Calculated properties

- Hf2Ta3VC4 (space group C2): MS-B86bl enthalpy of formation -0.68 eV per atom
- TiMoPtAl5 (space group Pmm2): HSE06 enthalpy of formation -0.55 eV per atom
- Zr3Ag2AuAl3 (space group P-62m): HSE06 enthalpy of formation -0.36 eV per atom
- tetragonal Ta2Co (space group I4/mcm): r2SCAN enthalpy of formation -0.19 eV per atom
- monoclinic PbHgBr2I2 (space group C2/m): r²SCAN+D3(BJ) enthalpy of formation -0.87 eV per atom
- trigonal Pt2AgB (space group P-3m1): SevenNet-0 (machine-learned potential) enthalpy of formation -0.12 eV per atom
- Hf4Zr (space group I4/m): BEEF-vdW enthalpy of formation 0.07 eV per atom
- tetragonal MoInO4 (space group I41md): HSE06 enthalpy of formation -1.71 eV per atom
- SnCdSe2 (space group P63mc): vdW-DF2 enthalpy of formation -0.40 eV per atom
- hexagonal AlCuZn2 (space group P63/mmc): HSE06 (remark: doubtful: it includes the strain energy of another functional's geometry) enthalpy of formation 0.07 eV per atom
- tetragonal Cu3Al (space group I4/mmm): LDA (remark: doubtful: it includes the strain energy of another functional's geometry) enthalpy of formation -0.20 eV per atom; vs measured: Cu3Al (phase not stated): formation enthalpy = -16.8 kcal/mol, or -0.182 eV/atom (298 K)
- trigonal Zr3STe5 (space group P3m1): PET-OMAD-S (machine-learned potential) (remark: doubtful: it includes the strain energy of another functional's geometry) enthalpy of formation -0.99 eV per atom
- tetragonal SrLa2S2F4 (space group I4/mmm): optPBE-vdW enthalpy of formation -3.62 eV per atom
- orthorhombic RuPtAl2 (space group Pmmm): PBEsol enthalpy of formation -0.90 eV per atom
- Y4InAl (space group P-6m2): TM enthalpy of formation -0.37 eV per atom
- monoclinic InSbSTe2 (space group C2/m): HSE06+D3(BJ) enthalpy of formation -0.38 eV per atom